DFT results

zincblende GaP (space group F-43m), Zn atom occupying a Ga lattice site adjacent to an O atom occupying a P lattice site (ZnGa–OP), spin state with total moment 1 μB for defect charge -1 and 0 μB for defect charge -2 | DFT-HSE06 (remark: one charge is never the lowest (negative U); the pair isn't bound at some charges; such values missed their lab check) | Franck–Condon relaxation energy in charge state -1 after a vertical transition from charge state -2: 1.21 eV | Franck–Condon relaxation energy in charge state -2 after a vertical transition from charge state -1: 0.44 eV
fcc Cu, vacancy adjacent to a substitutional Si atom (VCu–SiCu), in the lowest-lying minimum on its diffusion path | DFT-PBEsol (remark: a rival form or path lies close; this method missed its lab check) | trace of the relaxation volume tensor: -3.6 Å³
F_i defect in amorphous In-Ga-Zn oxide, cation ratio In:Ga:Zn = 3:1:2, Fermi energy at EC, chemical potential set by ½F2 | DFT-HSE06 (remark: a learned potential made the glass; not checked against measurements) | σ of the defect formation energy E^f over all sampled sites for q = -1: 0.29 eV
Zr3N4 (space group Pnma) | r2SCAN+rVV10//rev-vdW-DF2 (remark: not checked against measurements) | formation energy per atom: -1.88 eV/atom
amorphous InGaZnO4 with 6.9 OH per nm², reaction C4H9S* → C4H8 + S* + H* at a full inhibitor layer of butanethiol (bound by BuSH + OH* → C4H9S* + H2O; 5.2 per nm²), 1.16 nm² cell | transition-state theory on r2SCAN+rVV10 (remark: this method missed its lab check on layers' densities and losses; one patch of a glass that a learned potential made; other bonds change too; the slab has a lower form; with estimated vibrations) | log10(A/s⁻¹) for the forward reaction at 250 °C: 12.9 | common logarithm of the forward-reaction rate coefficient in s⁻¹ at 250 °C: -4.9
zincblende AsGa (space group F-43m), As vacancy adjacent to a N atom occupying an As lattice site (VAs–NAs), charge 0, spin 1/2, about C1 symmetry, nucleus: As with 4 Ga at 2.44 to 2.56 Å, 2.56 Å from the atom with the most spin | r2SCAN on HSE06 geometries (remark: this charge is never the stable one) | ∫(ρ↑ − ρ↓) dV over the atom's Voronoi cell: 0.074 electrons
chlorinated m-HfO2(-111), Cl areal density 9.2 × 10¹⁴ cm⁻², reaction Hf* + 4 Cl* + THF(g) → Hf vacancy + HfCl4(THF)(g) at a top Hf atom (originally bonded to 4 O and 3 Cl), surface unit cell of 1.31 nm² | rev-vdW-DF2//r2SCAN+rVV10 (remark: not checked against measurements; includes the strain of a crowded layer; may include a rearrangement of the surface) | overall reaction energy, normalised to the number of atoms removed: -0.06 eV
P42/nmc-phase Hf0.5Zr0.5O2 whose cation sites are 6.25% La and whose O sites are 1.56% vacant, the vacancies compensating the dopant, Hf15Zr15La2O63 SQS supercell, one configuration, matched to the polar phase's (111) plane at -2% biaxial strain, own lowest-energy orientation | HSE06 on r2SCAN+rVV10 geometries (remark: not checked against measurements; the tetragonal cell is distorted, and is tetragonal only on average) | theoretical Eg (counting any defect levels): 5.66 eV
a-In–Ga–Zn–O with cation ratio In:Ga:Zn = 1:3:2, O atom (bonded to 2 Ga and 1 Zn at 1.85 to 1.98 Å) (the higher in coupling of 2 such), pristine structure from quench run 1 | HSE06 on r2SCAN geometries (remark: such values missed their lab check; a learned potential made the glass) | ¹⁷O NMR quadrupolar coupling parameter C_Q: 5.13 MHz
H-transfer step from adsorbed CH2N to the Ru(10-15) surface, CH2N* → HCN* + H* | RPBE//rev-vdW-DF2 | reaction barrier measured from the adsorbed reactant: 0.27 eV
BuSH adsorbed on 4H-SiC(0001), with one OH on each top Si atom, non-dissociative adsorption, θ = 1.02 nm⁻² | r2SCAN+rVV10 (remark: an idealized termination) | slab deformation energy: 0.04 eV | deformation energy of the adsorbate: 0.00 eV | interaction energy between the distorted adsorbate and distorted surface: -0.57 eV | nonlocal correlation contribution to the adsorption energy (dispersion): -0.34 eV
In-Ga-O in the amorphous phase (In:Ga at. ratio 3:1), O atom (bonded to 3 In at 1.98 to 2.07 Å), pristine structure from quench run 2 | LAK on r2SCAN geometries (remark: such values missed their lab check; a learned potential made the glass) | ¹⁷O NMR quadrupolar coupling parameter C_Q: 5.11 MHz
gas-phase dissociative electron attachment e⁻ + Zn(CH2SiMe3)Cl → ZnCl⁻ + CH2SiMe3 | PBE0-D3(BJ)//ωB97X-D3(BJ) (remark: not checked against measurements) | 0 K thermochemical limit for the reaction: 1.08 eV
GaN(10-10) with all Ga on-top sites singly occupied by OH and all N on-top sites by H, band of the bend of OH bonded to Ga (6 modes per cell), 1.0 nm² supercell | DFT-PBEsol (remark: not checked against measurements) | IIR per cell (E ⊥ surface): 110 km/mol
TiN(100) (bare) vs. a-Si3N4 (NH2: 4.3 nm⁻², NH: 4.3 nm⁻²), initial uptake of bis(cyclopentadienyl)ruthenium after the inhibitor acetic acid (100 Pa; a full layer wherever it stays), partial pressure of the precursor: 10 Pa | transition-state theory on optB88-vdW//r2SCAN+rVV10 (no better than guessing on published processes) (remark: r2SCAN+rVV10 missed its lab check on sticking probabilities; first steps on ideal surfaces, not a film's selectivity; one patch of a glass that a learned potential made; the limits are for a further step that takes 1 s or no time; the slab has a lower form; this approach missed its lab check on selectivity; uptake on TiN(100) may be too low) | lower-bound log₁₀ uptake-rate ratio, TiN(100)/Si3N4, at 150 °C: -10.6 | lower-bound log₁₀ uptake-rate ratio, TiN(100)/Si3N4, at 250 °C: -9.1 | lower-bound log₁₀ uptake-rate ratio, TiN(100)/Si3N4, at 350 °C: -7.4 | upper limit of the common logarithm of the ratio of the uptake rate on the (100) surface of TiN to that on Si3N4 at 150 °C: -5.3 | upper limit of the common logarithm of the ratio of the uptake rate on the (100) surface of TiN to that on Si3N4 at 250 °C: -4.1 | upper limit of the common logarithm of the ratio of the uptake rate on the (100) surface of TiN to that on Si3N4 at 350 °C: -3.3
monoclinic O2Zr, O vacancy (VO), charge -1, spin 1/2, on the O site with 4 Zr at a mean 2.21 Å, about C1 symmetry, nucleus: Zr with 6 O at 2.11 to 2.22 Å, 3.31 Å from the atom with the most spin | r2SCAN on HSE06 geometries (remark: not checked against measurements) | quadrupole interaction constant eQV_zz/h for zirconium-91: -39.9 MHz